DFT results

Q: What does DFT (r2SCAN) give for Y5Pt3 (P63/mcm, No. 193)?
A: The crystal density is 8.94 g/cm3, the decomposition energy (negative if stable) is 41 meV atom⁻¹, the E_coh is 5.75 eV atom⁻¹ and the N(EF) is 0.90 per eV per atom.

Q: What does r2SCAN+rVV10 give for LiCaSnN (I4mm)?
A: The crystal density is 4.33 g/cm3, the decomposition energy (negative if stable) is -4 meV atom⁻¹, the E_coh is 3.74 eV atom⁻¹ and the N(EF) is 0.22 per eV per atom.

Task: estimate the DFT (r2SCAN) result for TcSb2 (Pnnm, No. 58).
Answer: crystal density 8.42 g/cm3, decomposition energy (negative if stable) 38 meV atom⁻¹, E_coh 3.84 eV atom⁻¹ and N(EF) 0.31 per eV per atom

Q: What does DFT (r2SCAN) give for Bi7V24SbO72 (C2, No. 5)?
A: The crystal density is 4.12 g/cm3, the decomposition energy (negative if stable) is 50 meV atom⁻¹ and the E_coh is 5.48 eV atom⁻¹.

In the lab, AgFeS2 (I-42d) shows a density of 4.53 g/cm³ (chalcopyrite).
Task: estimate the DFT (r2SCAN) result for AgFeS2 (I-42d, No. 122).
Answer: crystal density 4.55 g/cm3, decomposition energy (negative if stable) -30 meV atom⁻¹ and E_coh 3.80 eV atom⁻¹

Task: estimate the r2SCAN+rVV10 result for Mg3HgTe4 (I-42m).
Answer: crystal density 4.83 g/cm3, decomposition energy (negative if stable) 10 meV atom⁻¹ and E_coh 2.83 eV atom⁻¹

Q: What does DFT (r2SCAN) give for NaNdOsH6 (F-43m, No. 216) (NM calculation)?
A: The crystal density is 6.44 g/cm3.

Measurements on ZnSiAs2 (I-42d) find a density of 4.7 g/cm³ (chalcopyrite).
Task: estimate the DFT (r2SCAN) result for chalcopyrite ZnSiAs2.
Answer: crystal density 4.71 g/cm3, decomposition energy (negative if stable) -107 meV atom⁻¹ and E_coh 3.24 eV atom⁻¹

In experiments on Sr2EuSbO6 (tetragonal), the density is 6.3 g/cm³.
Task: estimate the DFT (r2SCAN) result for Sr2EuSbO6 (P21/c, No. 14).
Answer: crystal density 6.27 g/cm3, decomposition energy (negative if stable) -38 meV atom⁻¹ and E_coh 5.27 eV atom⁻¹

Q: What does DFT (r2SCAN) give for La3PtSn3 (Pmmn, No. 59)?
A: The crystal density is 7.71 g/cm3, the decomposition energy (negative if stable) is 97 meV atom⁻¹, the E_coh is 4.82 eV atom⁻¹ and the N(EF) is 0.83 per eV per atom.

Task: estimate the DFT (r2SCAN) result for Ba2AgO3 (Immm, No. 71).
Answer: crystal density 6.55 g/cm3, decomposition energy (negative if stable) -44 meV atom⁻¹ and E_coh 4.62 eV atom⁻¹

Task: estimate the r2SCAN+rVV10 result for Cu2GaSe3 (Cc, No. 9).
Answer: crystal density 5.72 g/cm3, decomposition energy (negative if stable) -5 meV atom⁻¹, E_coh 3.68 eV atom⁻¹ and N(EF) 0.46 per eV per atom

Q: What does r2SCAN+rVV10 give for Bi2SeS2 (R-3m, No. 166)?
A: The crystal density is 6.86 g/cm3, the decomposition energy (negative if stable) is 42 meV atom⁻¹ and the E_coh is 3.20 eV atom⁻¹.

Task: estimate the DFT (r2SCAN) result for Os3Si (P4/mmm, No. 123).
Answer: crystal density 18.62 g/cm3, decomposition energy (negative if stable) 135 meV atom⁻¹, E_coh 7.25 eV atom⁻¹ and N(EF) 0.46 per eV per atom

Experimentally, Ag2ZnSnS4 (I-4) has a density of 4.822 g/cm³ (pirquitasite, calculated from X-ray cell, X-ray diffraction).
Q: What does DFT (r2SCAN) give for kesterite Ag2ZnSnS4?
A: The crystal density is 4.77 g/cm3, the decomposition energy (negative if stable) is -12 meV atom⁻¹ and the E_coh is 3.28 eV atom⁻¹.

Q: What does DFT (r2SCAN) give for NdTa3O9 (P21/m, No. 11)?
A: The crystal density is 8.24 g/cm3 and the decomposition energy (negative if stable) is -6 meV atom⁻¹.

Q: What does DFT (r2SCAN) give for Ta2Mn3Ru (P63/mmc, No. 194)?
A: The crystal density is 12.15 g/cm3, the decomposition energy (negative if stable) is 21 meV atom⁻¹, the E_coh is 5.50 eV atom⁻¹ and the N(EF) is 0.74 per eV per atom.

Task: estimate the DFT (r2SCAN) result for CaPd5Ge2 (Immm, No. 71).
Answer: crystal density 8.61 g/cm3, decomposition energy (negative if stable) 29 meV atom⁻¹, E_coh 4.41 eV atom⁻¹ and N(EF) 0.40 per eV per atom

Q: What does r2SCAN+rVV10 give for CuSn2As3 (Cc, No. 9)?
A: The crystal density is 5.77 g/cm3, the decomposition energy (negative if stable) is -27 meV atom⁻¹, the E_coh is 3.47 eV atom⁻¹ and the N(EF) is 0.01 per eV per atom.

Task: estimate the r2SCAN0 result for Y8Si7CO28 (Cm, No. 8).
Answer: crystal density 4.10 g/cm3 and decomposition energy (negative if stable) 58 meV atom⁻¹

Task: estimate the r2SCAN+rVV10 result for Ba2SrIr (Immm, No. 71).
Answer: crystal density 5.09 g/cm3, decomposition energy (negative if stable) 30 meV atom⁻¹, E_coh 3.67 eV atom⁻¹ and N(EF) 0.67 per eV per atom

Task: estimate the DFT (PBEsol) result for Sc5In6 (Immm, No. 71).
Answer: crystal density 6.10 g/cm3, decomposition energy (negative if stable) 64 meV atom⁻¹ and N(EF) 0.80 per eV per atom

Q: What does r2SCAN+rVV10 give for ZnBe3Te4 (P-43m, No. 215)?
A: The crystal density is 5.26 g/cm3, the decomposition energy (negative if stable) is 17 meV atom⁻¹ and the E_coh is 3.38 eV atom⁻¹.

Experiment gives ZrSe2 (P-3m1) a density of 5.48 g/cm³ (hexagonal).
Q: What does r2SCAN+D4 give for CdI2-type ZrSe2?
A: The crystal density is 5.29 g/cm3 and the decomposition energy (negative if stable) is -134 meV atom⁻¹.

Task: estimate the r2SCAN+U result for ZnV3O(PO4)3 (P21, No. 4).
Answer: crystal density 3.58 g/cm3 and decomposition energy (negative if stable) 68 meV atom⁻¹

Task: estimate the r2SCAN+rVV10 result for PtW7Se16 (P1).
Answer: crystal density 9.01 g/cm3, decomposition energy (negative if stable) 115 meV atom⁻¹ and E_coh 4.98 eV atom⁻¹

Q: What does DFT (r2SCAN) give for CaMnGe (P4/nmm, No. 129)?
A: The crystal density is 4.34 g/cm3, the decomposition energy (negative if stable) is -93 meV atom⁻¹ and the E_coh is 3.68 eV atom⁻¹.

Q: What does DFT (r2SCAN) give for Lu2CoAl4Ge2 (I4/mmm, No. 139)?
A: The crystal density is 6.96 g/cm3, the decomposition energy (negative if stable) is -50 meV atom⁻¹, the E_coh is 4.58 eV atom⁻¹ and the N(EF) is 0.18 per eV per atom.

Task: estimate the r2SCANh result for Pb16Ti15WO48 (Fm-3m, No. 225).
Answer: crystal density 8.52 g/cm3

Task: estimate the DFT (r2SCAN) result for TiMo (Pm-3m).
Answer: crystal density 7.62 g/cm3, decomposition energy (negative if stable) 115 meV atom⁻¹, E_coh 5.16 eV atom⁻¹ and N(EF) 1.81 per eV per atom

Q: What does r2SCAN+rVV10 give for MgAuIn (P-62m, No. 189)?
A: The crystal density is 9.35 g/cm3, the decomposition energy (negative if stable) is 30 meV atom⁻¹, the E_coh is 3.16 eV atom⁻¹ and the N(EF) is 0.28 per eV per atom.

Q: What does DFT (r2SCAN) give for CuAlSnSe4 (I-4, No. 82)?
A: The crystal density is 4.96 g/cm3, the decomposition energy (negative if stable) is 5 meV atom⁻¹ and the E_coh is 3.59 eV atom⁻¹.